Simulation summary

wurtzite GaN in P63mc, B on Ga's site next to In on Ga's site, charge 0, C1 symmetry, local vibrational mode: the highest of 7 found about its light atoms / PBEsol at r2SCAN's lattice (remark: the defect has a further local mode, which wasn't calculated; may lie within the host's longitudinal optical band) / harmonic frequency ω: 775 cm-1
diamond-cubic Ge in Fd-3m, Ga on Ge's site next to interstitial Li, at the measured lattice, charge 0, C3v symmetry, local vibrational mode: the 2nd highest of 2, 2-fold degenerate / PBEsol / vibrational wavenumber in the harmonic approximation using a cell with 64 sites and a single k point: 348 cm-1